Compound; Space group; System; expt.; Method; Remark; Result
rhombohedral Ga2InScO6; R3, no. 146; -; -; r2SCAN meta-GGA; doubtful; hole mass (harmonic mean over directions) 1.875 m_e
orthorhombic Al3InSb4; Amm2, no. 38; V_{In}× center, 32-atom cell, from the pure elements; -; WC; doubtful: it includes the strain energy of another functional's geometry; formation energy 2.1 eV
Ga8Te3SeS4; -; nanosheet; -; DFT (PBEsol); -; energy of mixing from Ga2SeS and Ga2TeS as such sheets 2.993 meV/atom
orthorhombic Zr4CN3; Cmmm, no. 65; -; -; DFT (PBE); -; "density 7.025 g/cm³; mean distance to the nearest neighbour 2.305 Å; lattice constant a 6.543 Å; lattice constant b 9.253 Å; lattice constant c 3.271 Å; mean distance from Zr to its 6 nearest neighbours 2.313 Å"
orthorhombic NbGaO4; Cmmm, no. 65; -; -; DFT (PBEsol); -; "lattice constant a 6.481 Å; lattice constant b 6.690 Å; lattice constant c 3.014 Å; density 5.760 g/cm³; mean distance to the nearest neighbour 1.975 Å; shortest distance between two atoms 1.969 Å"
monoclinic NiPtGeSi; P2_1/m, no. 11; -; -; DFT (PBEsol); -; volume 14 Å³ per atom
zinc-blende AlAs; F-43m; (110) surface, 18.2 Å film; -; PBE+D3; doubtful: it includes the strain energy of another functional's geometry; surface energy 0.9 J/m²
Al2O3; Pbcn; (100) surface, 14.2 Å film; -; DFT-LDA; -; ionization energy 6.4 eV
rhombohedral Sc2F3Br3; R3, no. 146; nanosheet, 5 layers; -; PBE+D3(BJ); -; cleavage energy 0.3 J/m²
zinc-blende AlSb; -; -; formation enthalpy = -50.2 kJ/mol; PET-MAD-S 1.6 (machine-learned potential); -; formation energy -0.3 eV per atom
hexagonal Nb3CN2; P-6m2, no. 187; N_{i}× center, 24-atom cell, from the pure elements; -; DFT (PBE); -; formation energy 2.3 eV
CuAl5; P2/m; (001) surface, 20.0 Å film; -; DFT-LDA; -; surface energy 0.9 J/m²